harmonic transition-state theory on rev-vdW-DF2 run on the reaction Ru(EtCp)(dmpd)* → Ru(CH3C(CH)CHC(CH2)CH3)(EtCp)* + H* on Ru(10-15), dmpd: 2,4-dimethylpentadienyl (remark: this method missed its lab check on barriers) finished: log10 of the forward rate coefficient in s⁻¹ at 200 °C = 10.6, log10 of the forward rate coefficient in s⁻¹ at 300 °C = 11.0, log10 of the forward rate coefficient in s⁻¹ at 400 °C = 11.4, log10(k_rev/s⁻¹) at 300 °C, per site at unit coverages = -3.5, log10 of the reactive sticking probability at 300 °C = 0.0
harmonic transition-state theory on RPBE//rev-vdW-DF2 run on reaction of adsorbed HI with adsorbed O to form adsorbed OH and adsorbed I on molybdenum (111) finished: common logarithm of the rate constant of the forward reaction in s⁻¹ per site, at 200 °C and unit coverages = 12.5, common logarithm of the rate constant of the forward reaction in s⁻¹ per site, at 300 °C and unit coverages = 12.6, common logarithm of the rate constant of the forward reaction in s⁻¹ per site, at 400 °C and unit coverages = 12.6, log10(k_rev/s⁻¹) at 300 °C, per site at unit coverages = -4.4
harmonic transition-state theory on r²SCAN+rVV10//rev-vdW-DF2 run on reaction AlH(hfac)* → Al(hfac)* + H* on Rh(111), hfac: hexafluoroacetylacetonate (remark: the same calculation in rev-vdW-DF2 missed its lab check on barriers; the slab's lower magnetic state isn't used) finished: log10 of the forward rate coefficient in s⁻¹ at 200 °C = 12.3, log10 of the forward rate coefficient in s⁻¹ at 300 °C = 12.6, log10 of the forward rate coefficient in s⁻¹ at 400 °C = 12.7, log10(k_rev/s⁻¹) at 300 °C, per site at unit coverages = 12.7
harmonic transition-state theory on RPBE//rev-vdW-DF2 run on reaction Ir(hfac)(CO)2* + O* → Ir(CF3C(O)CC(CF3)O)(CO)2* + OH* on Ir(211), hfac: hexafluoroacetylacetonate finished: common logarithm of the rate constant of the forward reaction in s⁻¹ per site, at 200 °C and unit coverages = -7.7, common logarithm of the rate constant of the forward reaction in s⁻¹ per site, at 300 °C and unit coverages = -4.1, common logarithm of the rate constant of the forward reaction in s⁻¹ per site, at 400 °C and unit coverages = -1.5, log10(k_rev/s⁻¹) at 300 °C, per site at unit coverages = -3.1